- amorphous In-Ga mixed oxide with a molar In-to-Ga ratio of 1:2, O atom (bonded to 3 In and 1 Ga at 1.88 to 2.51 Å), melt-quench model no. 3, without defects: r2SCAN with semicore states (remark: such values missed their lab check; a learned potential made the glass; the sign means little, as η is near 1) quadrupole coupling C_Q of ¹⁷O -1.92 MHz
- amorphous In-Ga mixed oxide with a molar In-to-Ga ratio of 2:1, O atom (bonded to 1 In and 2 Ga; 2.68 Å from the defect) at an O vacancy (charge 0; the missing O was bonded to 1 In and 2 Ga; nearest metals Ga at 1.5 Å, In at 2.1 Å, Ga at 2.1 Å, In at 3.0 Å and In at 3.5 Å): DFT (r2SCAN) (remark: such values missed their lab check; a learned potential made the glass) quadrupole coupling C_Q of ¹⁷O 5.89 MHz, field-gradient asymmetry η 0.26